crystal & method & d$_{reactant}$(Sc-C), leaving ligand [angstrom] & overall Wiberg-Mayer bond order between the leaving ligand and the rest of the complex & reciprocal of the compliance constant of the bond that breaks [N/m] & q$_{Bader}$(leaving ligand) in the reactant [e] & ΔE$_{elec}$ for dissociation into unrelaxed fragments [kJ/mol] \\
\hline
gas-phase reaction ScCp2(iBu) → ScCp2 + iBu & PBE0-D3(BJ) & 2.222 & 0.69 & 145 & -0.57 & 311 \\